Relaxed structures from a DFT study of Ni(CO)4 adsorbed on Si-terminated NiSi2(111) precovered with 5.2 I per nm²

They can include metastable forms and reference structures, such as a clean host or a free molecule. Learned potentials proposed many of the starting structures, and made any amorphous part.

A slab (C4I6Ni37O4Si72), relaxed in rev-vdW-DF2 with the first 54 atoms held:
123
Lattice="11.5344 0 0 -5.7672 9.9891 0 0 0 32.5" pbc="T T F"
Si 0 2.22 6
Si 3.845 2.22 6
Si 7.69 2.22 6
Si -1.922 5.55 6
Si 1.922 5.55 6
Si 5.767 5.55 6
Si -3.845 8.879 6
Si 0 8.879 6
Si 3.845 8.879 6
Ni 1.922 1.11 6.785
Ni 5.767 1.11 6.785
Ni 9.612 1.11 6.785
Ni 0 4.44 6.785
Ni 3.845 4.44 6.785
Ni 7.69 4.44 6.785
Ni -1.922 7.769 6.785
Ni 1.922 7.769 6.785
Ni 5.767 7.769 6.785
Si 0 0 7.57
Si 3.845 0 7.57
Si 7.69 0 7.57
Si -1.922 3.33 7.57
Si 1.922 3.33 7.57
Si 5.767 3.33 7.57
Si -3.845 6.659 7.57
Si 0 6.659 7.57
Si 3.845 6.659 7.57
Si 1.922 1.11 9.139
Si 5.767 1.11 9.139
Si 9.612 1.11 9.139
Si 0 4.44 9.139
Si 3.845 4.44 9.139
Si 7.69 4.44 9.139
Si -1.922 7.769 9.139
Si 1.922 7.769 9.139
Si 5.767 7.769 9.139
Ni 0 0 9.924
Ni 3.845 0 9.924
Ni 7.69 0 9.924
Ni -1.922 3.33 9.924
Ni 1.922 3.33 9.924
Ni 5.767 3.33 9.924
Ni -3.845 6.659 9.924
Ni 0 6.659 9.924
Ni 3.845 6.659 9.924
Si 0 2.22 10.709
Si 3.845 2.22 10.709
Si 7.69 2.22 10.709
Si -1.922 5.55 10.709
Si 1.922 5.55 10.709
Si 5.767 5.55 10.709
Si -3.845 8.879 10.709
Si 0 8.879 10.709
Si 3.845 8.879 10.709
Si -1.888 3.31 12.288
Si 1.957 3.311 12.283
Si 5.798 3.308 12.288
Si -3.81 6.644 12.288
Si 0.038 6.644 12.303
Si 3.874 6.643 12.303
Si -5.734 9.969 12.283
Si -1.885 9.968 12.283
Si 1.955 9.964 12.303
Ni 0.036 2.199 13.022
Ni 3.878 2.196 13.024
Ni 7.726 2.201 13.045
Ni -1.889 5.528 13.045
Ni 5.807 5.527 13.045
Ni -3.807 8.862 13.024
Ni 1.958 5.522 13.056
Ni 0.033 8.86 13.057
Ni 3.886 8.862 13.056
Si 1.958 1.089 13.816
Si 5.797 1.093 13.829
Si 9.657 1.094 13.828
Si 0.036 4.409 13.828
Si 3.882 4.407 13.829
Si 7.727 4.418 13.81
Si -1.892 7.752 13.829
Si 5.814 7.753 13.829
Si 1.961 7.747 13.851
Si 0.076 2.176 15.446
Si 3.888 2.174 15.447
Si 7.748 2.174 15.448
Si -1.853 5.522 15.448
Si 5.816 5.522 15.449
Si -3.784 8.865 15.447
Si 1.983 5.51 15.512
Si 0.058 8.846 15.514
Si 3.909 8.847 15.512
Ni 1.983 1.075 16.076
Ni 5.833 1.087 16.096
Ni 9.668 1.088 16.095
Ni 0.047 4.402 16.095
Ni 3.92 4.4 16.097
Ni 7.749 4.405 16.087
Ni -1.87 7.724 16.096
Ni 1.987 7.732 16.117
Ni 5.839 7.724 16.097
Si -1.862 3.295 16.854
Si 5.829 3.295 16.852
Si -3.784 6.624 16.853
Si 1.983 3.282 16.969
Si 0.071 6.629 16.954
Si 3.901 6.627 16.957
Si 1.985 9.943 16.954
Si -5.696 9.961 16.969
Si -1.874 9.961 16.966
Ni 7.741 4.41 18.669
C 5.983 3.383 18.77
C 9.501 3.394 18.775
C 7.752 6.445 18.771
I 7.745 0.192 19.434
I 1.976 3.299 19.439
I -0.138 6.516 19.434
I 4.101 6.511 19.439
I -5.713 9.958 19.439
I -1.868 9.958 19.435
O 5.396 3.042 19.731
O -1.445 3.054 19.737
O -3.78 7.123 19.733
C 7.733 4.412 20.455
O 7.73 4.412 21.596

A slab (C4I6Ni37O4Si72), relaxed in rev-vdW-DF2 with the first 54 atoms held:
123
Lattice="11.5344 0 0 -5.7672 9.9891 0 0 0 32.5" pbc="T T F"
Si 0 2.22 6
Si 3.845 2.22 6
Si 7.69 2.22 6
Si -1.922 5.55 6
Si 1.922 5.55 6
Si 5.767 5.55 6
Si -3.845 8.879 6
Si 0 8.879 6
Si 3.845 8.879 6
Ni 1.922 1.11 6.785
Ni 5.767 1.11 6.785
Ni 9.612 1.11 6.785
Ni 0 4.44 6.785
Ni 3.845 4.44 6.785
Ni 7.69 4.44 6.785
Ni -1.922 7.769 6.785
Ni 1.922 7.769 6.785
Ni 5.767 7.769 6.785
Si 0 0 7.57
Si 3.845 0 7.57
Si 7.69 0 7.57
Si -1.922 3.33 7.57
Si 1.922 3.33 7.57
Si 5.767 3.33 7.57
Si -3.845 6.659 7.57
Si 0 6.659 7.57
Si 3.845 6.659 7.57
Si 1.922 1.11 9.139
Si 5.767 1.11 9.139
Si 9.612 1.11 9.139
Si 0 4.44 9.139
Si 3.845 4.44 9.139
Si 7.69 4.44 9.139
Si -1.922 7.769 9.139
Si 1.922 7.769 9.139
Si 5.767 7.769 9.139
Ni 0 0 9.924
Ni 3.845 0 9.924
Ni 7.69 0 9.924
Ni -1.922 3.33 9.924
Ni 1.922 3.33 9.924
Ni 5.767 3.33 9.924
Ni -3.845 6.659 9.924
Ni 0 6.659 9.924
Ni 3.845 6.659 9.924
Si 0 2.22 10.709
Si 3.845 2.22 10.709
Si 7.69 2.22 10.709
Si -1.922 5.55 10.709
Si 1.922 5.55 10.709
Si 5.767 5.55 10.709
Si -3.845 8.879 10.709
Si 0 8.879 10.709
Si 3.845 8.879 10.709
Si -1.895 3.314 12.28
Si 1.949 3.315 12.297
Si 5.792 3.315 12.282
Si -3.816 6.642 12.293
Si 0.027 6.644 12.295
Si 3.871 6.644 12.297
Si -5.736 9.971 12.292
Si -1.893 9.973 12.293
Si 1.95 9.973 12.28
Ni 0.024 2.2 13.043
Ni 3.877 2.201 13.042
Ni 7.717 2.204 13.034
Ni -1.896 5.527 13.043
Ni 1.949 5.534 13.05
Ni 5.799 5.531 13.042
Ni -3.812 8.86 13.041
Ni 0.032 8.867 13.043
Ni 3.875 8.868 13.043
Si 1.951 1.095 13.843
Si 3.873 4.424 13.846
Si -1.886 7.748 13.844
Si 5.795 7.752 13.843
Si 5.8 1.093 13.853
Si 9.636 1.096 13.851
Si 0.03 4.421 13.851
Si 7.721 4.419 13.853
Si 1.954 7.753 13.851
Si 7.737 2.193 15.424
Si 0.044 2.19 15.481
Si 3.893 2.191 15.477
Si -1.877 5.516 15.48
Si 1.969 5.523 15.514
Si 5.816 5.522 15.477
Si -3.79 8.848 15.508
Si 0.052 8.857 15.48
Si 3.893 8.856 15.481
Ni 1.973 1.079 16.1
Ni 5.824 1.089 16.132
Ni 9.648 1.089 16.128
Ni 0.047 4.407 16.12
Ni 3.896 4.41 16.112
Ni 7.736 4.401 16.132
Ni -1.867 7.738 16.1
Ni 1.974 7.745 16.119
Ni 5.82 7.742 16.1
Si -1.871 3.306 16.927
Si 5.808 3.306 16.902
Si 1.968 9.957 16.927
Si 1.973 3.294 16.981
Si -3.792 6.633 16.97
Si 0.044 6.634 16.987
Si 3.901 6.634 16.981
Si -5.718 9.961 16.968
Si -1.873 9.957 16.97
I 4.091 0.056 19.448
I 11.321 0.123 19.442
I 7.765 6.419 19.448
I 1.984 3.298 19.452
I 0.08 6.614 19.459
I 3.904 6.622 19.452
O 5.64 3.404 20.155
C 6.462 2.93 20.799
O -1.207 3.548 21.36
O 2.091 9.262 21.36
C 7.83 0.408 21.518
C 9.33 3.005 21.518
Ni 7.743 2.19 21.837
C 7.312 2.439 23.576
O 7.034 2.599 24.676

A slab (C4I6Ni37O4Si72), relaxed in rev-vdW-DF2 with the first 54 atoms held:
123
Lattice="11.5344 0 0 -5.7672 9.9891 0 0 0 32.5" pbc="T T F"
Si 0 2.22 6
Si 3.845 2.22 6
Si 7.69 2.22 6
Si -1.922 5.55 6
Si 1.922 5.55 6
Si 5.767 5.55 6
Si -3.845 8.879 6
Si 0 8.879 6
Si 3.845 8.879 6
Ni 1.922 1.11 6.785
Ni 5.767 1.11 6.785
Ni 9.612 1.11 6.785
Ni 0 4.44 6.785
Ni 3.845 4.44 6.785
Ni 7.69 4.44 6.785
Ni -1.922 7.769 6.785
Ni 1.922 7.769 6.785
Ni 5.767 7.769 6.785
Si 0 0 7.57
Si 3.845 0 7.57
Si 7.69 0 7.57
Si -1.922 3.33 7.57
Si 1.922 3.33 7.57
Si 5.767 3.33 7.57
Si -3.845 6.659 7.57
Si 0 6.659 7.57
Si 3.845 6.659 7.57
Si 1.922 1.11 9.139
Si 5.767 1.11 9.139
Si 9.612 1.11 9.139
Si 0 4.44 9.139
Si 3.845 4.44 9.139
Si 7.69 4.44 9.139
Si -1.922 7.769 9.139
Si 1.922 7.769 9.139
Si 5.767 7.769 9.139
Ni 0 0 9.924
Ni 3.845 0 9.924
Ni 7.69 0 9.924
Ni -1.922 3.33 9.924
Ni 1.922 3.33 9.924
Ni 5.767 3.33 9.924
Ni -3.845 6.659 9.924
Ni 0 6.659 9.924
Ni 3.845 6.659 9.924
Si 0 2.22 10.709
Si 3.845 2.22 10.709
Si 7.69 2.22 10.709
Si -1.922 5.55 10.709
Si 1.922 5.55 10.709
Si 5.767 5.55 10.709
Si -3.845 8.879 10.709
Si 0 8.879 10.709
Si 3.845 8.879 10.709
Si -1.894 3.313 12.292
Si 1.95 3.313 12.278
Si 5.796 3.312 12.297
Si -3.816 6.643 12.297
Si 0.03 6.642 12.292
Si 3.874 6.642 12.279
Si -5.74 9.973 12.279
Si -1.894 9.972 12.296
Si 1.952 9.971 12.292
Ni 0.031 2.202 13.037
Ni 3.868 2.206 13.046
Ni 7.725 2.199 13.043
Ni -1.887 5.529 13.043
Ni 1.955 5.53 13.037
Ni 5.792 5.535 13.047
Ni -3.822 8.866 13.046
Ni 0.035 8.858 13.043
Ni 3.877 8.86 13.037
Si 5.791 1.095 13.843
Si 9.647 1.088 13.836
Si 0.036 4.42 13.836
Si 7.716 4.424 13.845
Si 1.958 7.748 13.836
Si -1.898 7.755 13.843
Si 1.953 1.092 13.858
Si 3.878 4.42 13.859
Si 5.8 7.75 13.859
Si 0.05 2.19 15.445
Si 1.978 5.518 15.445
Si 3.899 8.846 15.445
Si 3.89 2.192 15.484
Si 7.74 2.188 15.506
Si -1.87 5.52 15.506
Si 5.816 5.521 15.486
Si 0.053 8.848 15.505
Si -3.8 8.853 15.484
Ni 1.966 1.085 16.14
Ni 5.815 1.08 16.101
Ni 9.671 1.073 16.099
Ni 0.061 4.406 16.1
Ni 3.894 4.411 16.142
Ni 7.743 4.408 16.103
Ni -1.874 7.742 16.1
Ni 1.983 7.733 16.099
Ni 5.815 7.741 16.142
Si 1.965 3.307 16.918
Si 3.887 6.634 16.921
Si -5.727 9.963 16.919
Si -1.868 3.298 16.953
Si 5.825 3.295 16.986
Si -3.787 6.626 16.985
Si 0.051 6.631 16.952
Si -1.868 9.957 16.981
Si 1.972 9.958 16.952
I -1.619 3.152 19.428
I 0.24 6.53 19.425
I 2.162 9.839 19.424
I 3.708 0.076 19.461
I 5.687 3.385 19.462
I 7.593 6.702 19.46
O 2.224 3.717 20.595
O 5.572 9.51 20.665
C 0.293 0.338 21.304
C 1.769 2.902 21.262
Ni 1.068 1.616 22.328
C 2.4 0.866 23.296
C -0.181 2.349 23.415
O 3.252 0.384 23.893
O -0.982 2.814 24.092
